DFT results

| Formula | Symmetry | Method | Remark | Alloy formation enthalpy from the I-42d parent compounds SiS2 and SnS2 [meV per atom] |
|---|---|---|---|---|
| tetragonal SnSiS4 | I-4, #82 | WC | doubtful: it includes the strain energy of another functional's geometry | -18.86 |